[DFT-r2SCAN] Sn4Ag4Sr3 (Immm, #71): spectral reflectance R(λ) at 450 nm = 46 %, spectral reflectance R(λ) at 550 nm = 43 %, spectral reflectance R(λ) at 633 nm = 38 %, spectral reflectance R(λ) at 650 nm = 38 %
[DFT-r2SCAN] Pt6Ba2SiB (R-3m, #166): spectral reflectance R(λ) at 450 nm = 49 %, spectral reflectance R(λ) at 550 nm = 51 %, spectral reflectance R(λ) at 633 nm = 50 %, spectral reflectance R(λ) at 650 nm = 51 %
[DFT-r2SCAN] La2Pd4Sn3Bi (P-4m2): spectral reflectance R(λ) at 450 nm = 36 %, spectral reflectance R(λ) at 550 nm = 51 %, spectral reflectance R(λ) at 633 nm = 55 %, spectral reflectance R(λ) at 650 nm = 55 %
[DFT-r2SCAN] CdHg4MgLi2 (R-3m, #166): spectral reflectance R(λ) at 450 nm = 85 %, spectral reflectance R(λ) at 550 nm = 81 %, spectral reflectance R(λ) at 633 nm = 80 %, spectral reflectance R(λ) at 650 nm = 82 %
[DFT-r2SCAN] RhNiLaSi2 (I-4m2, #119): spectral reflectance R(λ) at 450 nm = 43 %, spectral reflectance R(λ) at 550 nm = 42 %, spectral reflectance R(λ) at 633 nm = 43 %, spectral reflectance R(λ) at 650 nm = 44 %
[r²SCAN+rVV10] AgGe4Te5 (I4/mmm): spectral reflectance R(λ) at 450 nm = 77 %, spectral reflectance R(λ) at 550 nm = 74 %, spectral reflectance R(λ) at 633 nm = 77 %, spectral reflectance R(λ) at 650 nm = 77 %
[DFT-r2SCAN] Ti2ScSr3O9 (P-3m1, #164): spectral reflectance R(λ) at 450 nm = 15 %, spectral reflectance R(λ) at 550 nm = 12 %, spectral reflectance R(λ) at 633 nm = 11 %, spectral reflectance R(λ) at 650 nm = 10 %
[DFT-r2SCAN] LaAu2Zn5 (Immm): spectral reflectance R(λ) at 450 nm = 63 %, spectral reflectance R(λ) at 550 nm = 69 %, spectral reflectance R(λ) at 633 nm = 70 %, spectral reflectance R(λ) at 650 nm = 70 %
[DFT-r2SCAN] Ti2AuZn (Pmmm): spectral reflectance R(λ) at 450 nm = 52 %, spectral reflectance R(λ) at 550 nm = 50 %, spectral reflectance R(λ) at 633 nm = 49 %, spectral reflectance R(λ) at 650 nm = 50 %
[DFT-r2SCAN] Al4AgSc5 (P4/mmm, #123): spectral reflectance R(λ) at 450 nm = 54 %, spectral reflectance R(λ) at 550 nm = 58 %, spectral reflectance R(λ) at 633 nm = 59 %, spectral reflectance R(λ) at 650 nm = 58 %
[DFT-r2SCAN] GaPtLa (P63/mmc, #194): spectral reflectance R(λ) at 450 nm = 33 %, spectral reflectance R(λ) at 550 nm = 43 %, spectral reflectance R(λ) at 633 nm = 60 %, spectral reflectance R(λ) at 650 nm = 62 %
[DFT-r2SCAN] In3RuY3Si2 (P-62m, #189): spectral reflectance R(λ) at 450 nm = 52 %, spectral reflectance R(λ) at 550 nm = 45 %, spectral reflectance R(λ) at 633 nm = 47 %, spectral reflectance R(λ) at 650 nm = 47 %
[DFT-r2SCAN] Al3Au2Y (C2/m, #12): spectral reflectance R(λ) at 450 nm = 53 %, spectral reflectance R(λ) at 550 nm = 51 %, spectral reflectance R(λ) at 633 nm = 52 %, spectral reflectance R(λ) at 650 nm = 53 %
[DFT-r2SCAN] Zr2As2TeSe (Imm2): spectral reflectance R(λ) at 450 nm = 40 %, spectral reflectance R(λ) at 550 nm = 43 %, spectral reflectance R(λ) at 633 nm = 44 %, spectral reflectance R(λ) at 650 nm = 44 %
[DFT-r2SCAN] CrMnRuSn (F-43m): spectral reflectance R(λ) at 450 nm = 41 %, spectral reflectance R(λ) at 550 nm = 45 %, spectral reflectance R(λ) at 633 nm = 48 %, spectral reflectance R(λ) at 650 nm = 49 %
[DFT-r2SCAN] Ga3Ag2 (P-3m1, #164): spectral reflectance R(λ) at 450 nm = 76 %, spectral reflectance R(λ) at 550 nm = 78 %, spectral reflectance R(λ) at 633 nm = 76 %, spectral reflectance R(λ) at 650 nm = 76 %
[DFT-r2SCAN] HfInBa2O6 (Fm-3m, #225): spectral reflectance R(λ) at 450 nm = 7 %, spectral reflectance R(λ) at 550 nm = 4 %, spectral reflectance R(λ) at 633 nm = 3 %, spectral reflectance R(λ) at 650 nm = 2 %
[DFT-r2SCAN] ZnNi2Mg (Fm-3m, #225): spectral reflectance R(λ) at 450 nm = 37 %, spectral reflectance R(λ) at 550 nm = 58 %, spectral reflectance R(λ) at 633 nm = 63 %, spectral reflectance R(λ) at 650 nm = 63 %
[DFT-r2SCAN] Ni2UGe2 (I4/mmm, #139): spectral reflectance R(λ) at 450 nm = 36 %, spectral reflectance R(λ) at 550 nm = 45 %, spectral reflectance R(λ) at 633 nm = 50 %, spectral reflectance R(λ) at 650 nm = 49 %
[DFT-r2SCAN] GaZnZr4 (P4/mcc, #124): spectral reflectance R(λ) at 450 nm = 55 %, spectral reflectance R(λ) at 550 nm = 56 %, spectral reflectance R(λ) at 633 nm = 54 %, spectral reflectance R(λ) at 650 nm = 53 %
[DFT-r2SCAN] CsCl-type AlIr: spectral reflectance R(λ) at 450 nm = 41 %, spectral reflectance R(λ) at 550 nm = 43 %, spectral reflectance R(λ) at 633 nm = 46 %, spectral reflectance R(λ) at 650 nm = 47 %
[DFT-r2SCAN] SnRhBa (C2/m, #12): spectral reflectance R(λ) at 450 nm = 41 %, spectral reflectance R(λ) at 550 nm = 47 %, spectral reflectance R(λ) at 633 nm = 52 %, spectral reflectance R(λ) at 650 nm = 52 %
[DFT-r2SCAN] Pd2CuGa (P4/mmm): spectral reflectance R(λ) at 450 nm = 55 %, spectral reflectance R(λ) at 550 nm = 61 %, spectral reflectance R(λ) at 633 nm = 62 %, spectral reflectance R(λ) at 650 nm = 63 %
[DFT-r2SCAN] Y3P2S (Immm, #71): spectral reflectance R(λ) at 450 nm = 28 %, spectral reflectance R(λ) at 550 nm = 25 %, spectral reflectance R(λ) at 633 nm = 21 %, spectral reflectance R(λ) at 650 nm = 19 %
[r²SCAN+rVV10] Sn6P2TeSe3 (C2/m): spectral reflectance R(λ) at 450 nm = 66 %, spectral reflectance R(λ) at 550 nm = 70 %, spectral reflectance R(λ) at 633 nm = 68 %, spectral reflectance R(λ) at 650 nm = 67 %
[DFT-r2SCAN] Y6SbP2S3 (C2/m, #12): spectral reflectance R(λ) at 450 nm = 27 %, spectral reflectance R(λ) at 550 nm = 19 %, spectral reflectance R(λ) at 633 nm = 14 %, spectral reflectance R(λ) at 650 nm = 13 %
[r²SCAN+rVV10] AuIrBa4I2 (P2/m, #10): spectral reflectance R(λ) at 450 nm = 25 %, spectral reflectance R(λ) at 550 nm = 20 %, spectral reflectance R(λ) at 633 nm = 21 %, spectral reflectance R(λ) at 650 nm = 21 %
[DFT-r2SCAN] Rh6Zr5Sc (Cmmm, #65): spectral reflectance R(λ) at 450 nm = 34 %, spectral reflectance R(λ) at 550 nm = 39 %, spectral reflectance R(λ) at 633 nm = 48 %, spectral reflectance R(λ) at 650 nm = 50 %
[DFT-r2SCAN] GaPd3Ba2 (Cmcm, #63): spectral reflectance R(λ) at 450 nm = 43 %, spectral reflectance R(λ) at 550 nm = 50 %, spectral reflectance R(λ) at 633 nm = 47 %, spectral reflectance R(λ) at 650 nm = 48 %
[DFT-r2SCAN] Zn2Au2AgMg (P-3m1, #164): spectral reflectance R(λ) at 450 nm = 71 %, spectral reflectance R(λ) at 550 nm = 83 %, spectral reflectance R(λ) at 633 nm = 86 %, spectral reflectance R(λ) at 650 nm = 86 %
[DFT-r2SCAN] CoTa4P (P4/mcc, #124): spectral reflectance R(λ) at 450 nm = 57 %, spectral reflectance R(λ) at 550 nm = 56 %, spectral reflectance R(λ) at 633 nm = 56 %, spectral reflectance R(λ) at 650 nm = 56 %
[DFT-r2SCAN] Ti5AuN4 (R-3m, #166): spectral reflectance R(λ) at 450 nm = 49 %, spectral reflectance R(λ) at 550 nm = 58 %, spectral reflectance R(λ) at 633 nm = 68 %, spectral reflectance R(λ) at 650 nm = 70 %